1. reaction Pt(MeCp)(CH3)3(g) + SiH3N(CH3)2(g) → PtSi(s) + cyclo[C(CH2)CHCHCHCH](g) + CH3NCH2(g) + 3/2 C2H4(g) + 4 H2(g): rev-vdW-DF2 (remark: this method missed its lab check, putting depositions too far uphill) ΔE_elec of reaction 1.57 eV, reaction Gibbs energy at 200 °C with all gaseous species at partial pressures of 1 bar -2.44 eV, reaction Gibbs energy at 300 °C with all gaseous species at partial pressures of 1 bar -3.12 eV, reaction Gibbs energy at 400 °C with all gaseous species at partial pressures of 1 bar -3.81 eV